r2SCAN+U predicts that Na4CoAuO5 in Cmcm has a nearest-neighbour bond length d(Co–O) of 1.75 Å, a nearest-neighbour bond length d(Au–O) of 2.00 Å and a nearest-neighbour bond length d(Na–O) of 2.28 Å.
r2SCAN+rVV10 gives Cu3(TeO3)2F2 in C2/m, no. 12 a nearest-neighbour bond length d(Te–O) of 1.84 Å, a nearest-neighbour bond length d(Cu–F) of 1.90 Å and a nearest-neighbour bond length d(Cu–O) of 1.90 Å.
DFT (r2SCAN) gives TaPd2Cu in Pmmn, no. 59 a nearest-neighbour bond length d(Ta–Pd) of 2.65 Å and a nearest-neighbour bond length d(Pd–Cu) of 2.71 Å.
r2SCAN+rVV10 gives Co2GeTa4Se12 in C2/m, no. 12 a nearest-neighbour bond length d(Co–Se) of 2.36 Å, a nearest-neighbour bond length d(Ta–Se) of 2.50 Å and a nearest-neighbour bond length d(Ge–Se) of 2.62 Å.
DFT (r2SCAN) gives Ca4BiO(PO4)3 in P21/m, no. 11 a nearest-neighbour bond length d(P–O) of 1.53 Å, a nearest-neighbour bond length d(Bi–O) of 2.06 Å and a nearest-neighbour bond length d(Ca–O) of 2.27 Å.
DFT (r2SCAN) predicts that Na2PbUO6 in R3, no. 146 has a nearest-neighbour bond length d(U–O) of 2.07 Å, a nearest-neighbour bond length d(Pb–O) of 2.16 Å and a nearest-neighbour bond length d(Na–O) of 2.35 Å.
r2SCAN+U predicts that Tl6NpCl12 in P-1 has a nearest-neighbour bond length d(Tl–Cl) of 2.49 Å and a nearest-neighbour bond length d(Np–Cl) of 2.60 Å.
DFT (r2SCAN) predicts that Sc2Ni3Rh in R-3m has a shortest Ni–Ni bond length of 2.42 Å, a nearest-neighbour bond length d(Ni–Rh) of 2.51 Å and a nearest-neighbour bond length d(Sc–Rh) of 2.85 Å.
DFT (r2SCAN) gives LaRu2P in Cmcm, no. 63 a nearest-neighbour bond length d(Ru–P) of 2.36 Å and a nearest-neighbour bond length d(La–Ru) of 3.09 Å.
DFT (r2SCAN) gives Sc6CSe5 in C2/m a nearest-neighbour bond length d(Sc–C) of 2.32 Å and a nearest-neighbour bond length d(Sc–Se) of 2.69 Å.
r2SCAN+U gives MnFe2(PO4)3 in C2/c a nearest-neighbour bond length d(P–O) of 1.51 Å, a nearest-neighbour bond length d(Fe–O) of 1.90 Å and a nearest-neighbour bond length d(Mn–O) of 1.97 Å.
DFT (r2SCAN) predicts that YAsS in P4/nmm, no. 129 has a shortest As–As bond length of 2.70 Å and a nearest-neighbour bond length d(Y–S) of 2.79 Å.
DFT (r2SCAN) gives CsH2PO3Se in Cm, no. 8 a nearest-neighbour bond length d(H–O) of 1.00 Å, a nearest-neighbour bond length d(P–O) of 1.52 Å, a nearest-neighbour bond length d(P–Se) of 2.13 Å and a nearest-neighbour bond length d(Cs–O) of 3.23 Å.
DFT (r2SCAN) predicts that FePd12Cu3 in P4/mmm has a nearest-neighbour bond length d(Fe–Pd) of 2.71 Å, a nearest-neighbour bond length d(Pd–Cu) of 2.71 Å and a shortest Pd–Pd bond length of 2.71 Å.
r2SCAN+rVV10 predicts that RbCdPuBr6 in P-31c, no. 163 has a nearest-neighbour bond length d(Cd–Br) of 2.78 Å, a nearest-neighbour bond length d(Pu–Br) of 2.88 Å and a nearest-neighbour bond length d(Rb–Br) of 3.36 Å.
DFT (r2SCAN) gives ScRhSb in Pnma a nearest-neighbour bond length d(Rh–Sb) of 2.59 Å and a nearest-neighbour bond length d(Sc–Rh) of 3.02 Å.
r2SCAN+rVV10 predicts that Sr6BiAs2I3 in C2/m has a nearest-neighbour bond length d(Sr–As) of 3.09 Å, a nearest-neighbour bond length d(Sr–Bi) of 3.25 Å and a nearest-neighbour bond length d(Sr–I) of 3.46 Å.
DFT (r2SCAN) gives ScTiFeSi2 in C2/m a nearest-neighbour bond length d(Fe–Si) of 2.23 Å, a nearest-neighbour bond length d(Ti–Si) of 2.65 Å and a nearest-neighbour bond length d(Sc–Si) of 2.68 Å.
DFT (r2SCAN) gives CeYS2F2 in P4mm a nearest-neighbour bond length d(Y–F) of 2.47 Å, a nearest-neighbour bond length d(Ce–F) of 2.54 Å and a nearest-neighbour bond length d(Y–S) of 2.84 Å.
DFT (r2SCAN) predicts that PdSnSb in F-43m, no. 216 has a nearest-neighbour bond length d(Pd–Sb) of 2.84 Å and a nearest-neighbour bond length d(Pd–Sn) of 2.84 Å.
DFT (r2SCAN) predicts that ordered Ti2In0.5Al0.5 in C2/m, no. 12 has a shortest Ti–Ti bond length of 2.79 Å, a nearest-neighbour bond length d(Ti–Al) of 2.83 Å and a nearest-neighbour bond length d(Ti–In) of 2.93 Å.
r2SCAN+rVV10 predicts that Cs2RbSeF in P4/mmm, no. 123 has a nearest-neighbour bond length d(Rb–F) of 2.70 Å, a nearest-neighbour bond length d(Cs–F) of 2.81 Å and a nearest-neighbour bond length d(Cs–Se) of 3.90 Å.
DFT (r2SCAN) gives Ti2OsPtSb2 in I-42d, no. 122 a nearest-neighbour bond length d(Os–Sb) of 2.65 Å, a nearest-neighbour bond length d(Ti–Os) of 2.65 Å and a nearest-neighbour bond length d(Pt–Sb) of 2.69 Å.
r2SCAN+rVV10 predicts that ZnPuCl6 in P-31m, no. 162 has a nearest-neighbour bond length d(Zn–Cl) of 2.46 Å and a nearest-neighbour bond length d(Pu–Cl) of 2.61 Å.